First-principles data

| Formula | Space group | Theory | Remark | Energy of mixing ΔE_mix (reference states: Hf2SnPtSe8 and Ti2SnPtSe8, both in space group P2/m) [meV per atom] |
|---|---|---|---|---|
| HfTiSnPtSe8 | P2/m | HSE06+D3(BJ) | doubtful: the cell and its end members may not have kept one structure | 1.186 |